Simulation summary

Ge dangling bond backed by two Si and one Ge near the interface of SiO<sub>2</sub> on relaxed Si<sub>0.75</sub>Ge<sub>0.25</sub>(001), 1.4 Å into the Si0.75Ge0.25 from interface 1, total charge 0, reaction: Ge• + HF → Ge-F + H by HISS (remark: one path at one site in one model; the released atom ends up bonded, not free; not checked against measurements) -> energy of the initial state relative to the neutral dangling bond alone and HF in the gas -0.05 eV, energy of the transition state relative to the neutral dangling bond alone and HF in the gas 1.93 eV, energy of the final state relative to the neutral dangling bond alone and HF in the gas 0.63 eV